DFT results

crystal	space group	case	method	remark	result
C	Fd-3m	Mg on C's site next to S on C's site, charge +1, spin 1/2, about C3v symmetry, nucleus: S with 3 C at 1.75 Å and 1 Mg at 2.16 Å, part of the defect, 2.52 Å from the atom with the most spin	DD-PBE0 on HSE06 geometries	-	³³S nuclear quadrupole coupling constant 19.7 MHz; spin-up minus spin-down electron count in the atom's Voronoi cell 0.103 electrons
interstitial C near the SiO2 interfaces with the +c and −c polar faces of 4H-SiC (interface model 3)	-	4.9 Å into the amorphous SiO2 from interface 1, the Si face, (0001), of 4H-SiC against SiO2, bonded to 1 O + 1 Si at charge +2, bonded to 1 O + 2 Si at charge -1	HSE06 hybrid DFT	one site in one model; includes a wider rearrangement of the stack; the defect moves or rebonds away from this site; not converged with the cell's size; its depth differs with its charge; this method missed its lab check	effective correlation energy U (negative for negative-U behavior), charge state +1 -0.49 eV
HCOOH* → COOH* + H* on Mo(321) precovered with 7.2 Cl/nm²	-	1.11 nm² cell	harmonic transition-state theory on rev-vdW-DF2	this method missed its lab check on clean surfaces' barriers; the barrier may be too high, as the path starts above the reactants' lowest state; any barrier to entering the layer is left out	log10(sr) at 300 °C, with sr the reactive sticking coefficient without blocking by the layer -0.8
amorphous form of InGaZnO4	-	In atom (neighbours O at 2.10, 2.17, 2.21, 2.30 and 2.57 Å; nearest metal Zn at 3.05 Å; 1.95 Å from the defect) with the most spin in its sphere at an O vacancy holding one H (charge 0; as H on metal; the missing O was bonded to 2 In and 1 Zn; nearest metals In at 2.0 Å, In at 2.0 Å, Zn at 2.2 Å, Ga at 2.9 Å and Ga at 3.0 Å)	HSE06 on r2SCAN geometries	a learned potential made the glass; it may ionize in a larger cell; this form is never the stable one in HSE06	integrated s spin density within the atom's PAW sphere 0.095 electrons; p-orbital spin population in the atom's PAW sphere 0.056 electrons; d contribution to the atomic spin moment inside the PAW sphere 0.011 electrons
tetragonal ZrO2	-	cobalt incorporated on the zirconium sublattice (Co_Zr)	r2SCAN meta-GGA	this charge state isn't settled	Bader charge of the Co atom in charge state +7 1.74 e; Bader charge of the Co atom in charge state +6 1.82 e; Bader charge of the Co atom in charge state +4 1.77 e; Bader charge of the Co atom in charge state +3 1.71 e; Bader charge of the Co atom in charge state 0 1.83 e; Bader charge of the Co atom in charge state -1 1.69 e
Mg at the Σ5 (310)[001] symmetric tilt grain boundary in fcc Rh	-	1.09 solute atoms per nm²	GGA-PBEsol	the same calculation in r2SCAN missed its lab check	most negative segregation energy among the sites, from the most stable site in bulk Rh (negative = attractive) -0.58 eV
Ga–N bond cleavage in Ga(OH)F(H2O)-NHGa(OH)2(H2O) (a cluster model of GaN) by HF together with H3O⁺ in aqueous solution	-	3 further explicit waters, etchant at 1 mol/L, its parts already together, a path on which the metal first binds the new group	r2SCAN-D4/SMD//B3LYP-D4	this method missed its lab check; in ωB97M-V/SMD it lies below a neighboring minimum, so is no barrier from that side; includes the metal's uptake of water; the metal may hold too few waters; forms with a further bridge, which can be much lower, were left out	activation free energy from the separated reactants to the first transition state (Ga–F bond formation) at 25 °C -43.0 kJ/mol
fluorite CeO2	-	potassium incorporated on the cerium sublattice (K_Ce)	r2SCAN meta-GGA	-	d_min(K–O), q = +1 2.56 Å; potassium displacement from the lattice site in the +1 charge state 0.20 Å; d_min(K–O), q = -1 2.52 Å; potassium displacement from the lattice site in the -1 charge state 0.09 Å; d_min(K–O), q = -3 2.56 Å; potassium displacement from the lattice site in the -3 charge state 0.00 Å